Simulation summary

1. CdHgS2 in Pmc21, (010) surface, 21.5 Å film: HSE06 surface energy 0.20 J m-2
2. β-AgAlO2, (100) surface, 13.4-Å-thick slab: rev-vdW-DF2 (remark: doubtful: it includes the strain energy of another functional's geometry) surface energy 1.28 J m-2
3. Ta2Nb5 in R-3m, (10-11) surface, 7.9 Å film: mBEEF (remark: doubtful: it includes the strain energy of another functional's geometry) surface energy 2.45 J m-2
4. LaCoGe2 in Cmcm, (001) surface, 8.4 Å film: PBEsol surface energy 1.31 J m-2